First-principles data

According to r²SCAN, Mn3Mo2Si [R-3m] has a total magnetic moment per atom of 0.8 μB per atom.

According to OFR2, Mg2CdZnSeS3 [Pm] has a formation energy per atom of -1.1 eV per atom.

According to r²SCAN, Mg2CdO3 [P3m1] has a formation energy per atom of -2.2 eV per atom.

According to PET-OMAD-S (machine-learned potential), LuYSbTe [C2/m] has an arithmetic mean of the Voigt and Reuss shear moduli of 18.32 GPa, an E_Hill of 49.65 GPa, a Γ-point frequency of the computational cell's topmost phonon branch of 168.9 1/cm, a VRH Poisson's ratio of 0.355, a vL (polycrystal) of 3.271 km s⁻¹ and an aggregate shear-wave velocity VS of 1.550 km s⁻¹.